Calculated properties

Q: What does a photodiode's simulation (drift-diffusion, with HSE06's gap and AMSET on r2SCAN's bands) give for orthorhombic AlN (aluminum nitride) in No. 58 (wavelength: 193, thickness: 2000, diameter: 80, bias: 5, gap: HSE06, bands: semilocal)?
A: The QE (λ = 193 nm) is 100 %.

Task: estimate the a photodiode's simulation (drift-diffusion, with HSE06's gap and AMSET on r2SCAN's bands) result for rhombohedral Mg₃TeO₆ (magnesium orthotellurate) in No. 148 (wavelength: 193, thickness: 1200, diameter: 40, bias: 3, gap: HSE06, bands: semilocal).
Answer: QE (λ = 193 nm) 100 % and photocurrent density at saturation 1683.5 A/cm²